| formula | system | theory | remark | surface segregation energy from a substitutional site in bulk Rh, solute left at its as-cleaved site (negative if bound) [eV] |
|---|---|---|---|---|
| Cu at the Σ9 (114)[1-10] symmetric tilt grain boundary in fcc Rh | one solute atom per 1.23 nm² | DFT (r2SCAN) | not checked against measurements; the host has moments that may be an artifact; the fracture surfaces are metastable | -0.53 |